Calculated properties

Co(CO)$_{3}$(NO) on CoSi$_{2}$(111) with Si termination and an H precoverage of 8.1 per nm², 1.12 nm² surface supercell | r2SCAN+rVV10//rev-vdW-DF2 (remark: the same calculation in rev-vdW-DF2 missed its lab check on clean surfaces; the layer rearranges into a lower form than its reference) | adsorption energy (negative if bound): -0.48 eV | change in adsorption energy from the clean surface (positive if weaker): -0.02 eV
RuCl3 adsorbed on Al/Ru-terminated RuAl(110) | rev-vdW-DF2 (remark: this method missed its lab check; some starts fell apart, so it may be short-lived) | adsorption energy (negative if bound): -4.99 eV | formation energy (against Ru(s), HCl(g) and H2(g)): -2.27 eV